| Formula | Space group | System | Theory | Volume per atom [Å³/atom] |
|---|---|---|---|---|
| CSi3 | R3m | - | SevenNet-0 (machine-learned potential) | 14.5 |
| Mo2RuCuAl8 | Pmm2 | +1% biaxial strain in the (001) plane | DFT (PBEsol) | 17.8 |